DFT results

Formula	Space group	System	Functional	Remark	E_surf [J/m²]
In2AlAs3	Cmc21	(110) surface, 8.2 Å film	DFT (r2SCAN)	-	0.58
Y2PdGe	P21/m	(110) surface, 10.0 Å film	DFT (r2SCAN)	-	1.61
MgIr₂In (110) surface	Fm-3m	4.5 Å thick	DFT-PBEsol	-	1.60
Cs₂NbCl₄I₂ (100) surface	I4/mmm	3.9 Å thick	r2SCAN+SOC	doubtful: it includes the strain energy of another functional's geometry	0.11
CaB₂C₂ (100) surface	I4/mcm	10.7 Å thick	revTPSS	doubtful: it includes the strain energy of another functional's geometry	2.26
RuAl₈ (110) surface	I4/mmm	11.9 Å thick	DFT (LDA)	doubtful: it includes the strain energy of another functional's geometry	1.30
Y₂PdCuAl₄ (010) surface	Amm2	8.5 Å thick	DFT (r2SCAN)	-	1.58
Pd₂NiSb₆ (10-10) surface	P-31m	22.9 Å thick	hybrid DFT (HSE06)	doubtful: it includes the strain energy of another functional's geometry	0.72